rhombohedral InGaZnO4(11-20) slab in R3m, 8.2 Å thick by MACE-MPA-0 (machine-learned potential) => E_surf 1.0 J m-2
trigonal Pb3S2Se(11-20) slab in P-3m1, 4.2 Å thick by PBE => E_surf 0.2 J m-2
stage-1 LiC6(10-10) slab, 11.2 Å thick by SevenNet-l3i5 (machine-learned potential) => E_surf 2.8 J m-2
α-quartz SiO2(0001) slab in P3221, 5.5 Å thick by r2SCAN => E_surf 2.6 J m-2 [experiment: SiO2 (quartz, P3121): mean surface energy 0.78 J/m² (powder)]
hexagonal TaPbSe2(11-20) slab in P-6m2, 5.1 Å thick by SevenNet-0 (machine-learned potential) => E_surf 0.5 J m-2
orthorhombic WMo2Si6(001) slab in C222, 19.7 Å thick by PET-OMAD-S+D3(BJ) (machine-learned potential) => E_surf 2.7 J m-2
tetragonal LaRhGe3(100) slab in I4mm, 4.4 Å thick by vdW-DF-C09 (remark: doubtful: it includes the strain energy of another functional's geometry) => E_surf 1.3 J m-2
rhombohedral Mg2CdZnO4(11-20) slab in R3m, 6.2 Å thick by PBE => E_surf 1.2 J m-2